Calculated properties

DFT (PBEsol) run on In3Nb2HfTi6 (space group Cmmm, no. 65), under biaxial strain of -2.4% in the (001) plane finished: frequency of the lowest Γ-point optical mode (negative values denote imaginary frequencies) = 45.42 1/cm